{"compound": "clean (110) surface of RuAl", "system": "surface Ru atom (bonded to 6 Al and 4 Ru, and to C and Si of the adsorbate; 0.2 Å above the adsorbate-free surface's top heavy atom) beside reacted SiMe3Cl (split into C2H6Si (on Ru), CH3 (on Ru) and Cl (on Al and Ru)), coverage 1.00 per nm²", "method": "r2SCAN ΔSCF on r2SCAN+rVV10 geometries", "remark": "its lab check passed, but had no case like this; other products may be lower", "ΔBE(Ru 3d5/2) vs. the substrate peak [eV]": 0.46, "initial-state component of the Ru 3d5/2 binding energy shift with respect to the substrate line [eV]": 0.42, "core-hole screening contribution to the Ru 3d5/2 BE shift relative to the substrate signal [eV]": 0.04}